## CSi (space group P6₃mc), C vacancy at the Si core of the basal 90° Shockley partial, 4H polytype, Burgers vector 1/3⟨1-100⟩, line along ⟨11-20⟩, glide plane (0001), core structure: glide set, with the double-period reconstruction, one defect per 12.3 Å of line
r2SCAN results
remark: not checked against measurements
charge transition level ε(+2/+1) at the dislocation core, relative to the bulk VBM: 0.64 eV
charge transition level ε(+1/0) at the dislocation core, relative to the bulk VBM: 0.88 eV
charge transition level ε(0/-1) at the dislocation core, relative to the bulk VBM: 1.90 eV
charge transition level ε(-1/-2) at the dislocation core, relative to the bulk VBM: 2.34 eV
Fermi level above the bulk VBM at which the defect in the bulk changes between charge states +2 and +1: 1.23 eV
Fermi level above the bulk VBM at which the defect in the bulk changes between charge states +1 and 0: 1.44 eV

## AsGa (space group F4̄3m), Zn_i at the As-terminated core of the 90° Shockley partial, Burgers vector 1/6⟨112⟩, line along ⟨110⟩, glide plane (111), core structure: glide set, with the double-period reconstruction, one defect per 16.0 Å of line
HSE06 on r²SCAN geometries results
remark: not checked against measurements; includes the potential of a charged line, which depends on the cell
charge transition level ε(0/-2) at the dislocation core, relative to the bulk VBM: 0.37 eV

## Si (space group Fd3̄m), iron interstitial at the 90° Shockley partial, Burgers vector 1/6⟨112⟩, line along ⟨110⟩, glide plane (111), core structure: glide set, with the double-period reconstruction, one defect per 15.4 Å of line
r2SCAN results
remark: not checked against measurements
charge transition level ε(+1/0) at the dislocation core, relative to the bulk VBM: 0.12 eV
Fermi level above the bulk VBM at which the defect in the bulk changes between charge states +1 and 0: 0.15 eV

## GaN (space group P6₃mc), O_N at an (a+c)-type threading mixed dislocation, b = (1/3)⟨11-23⟩, u = [0001], gliding on (11̄00), lowest-energy core of those found, linear defect density 1/(10.4 Å)
r2SCAN results
remark: not checked against measurements
charge transition level ε(+1/-1) at the dislocation core, relative to the bulk VBM: 1.82 eV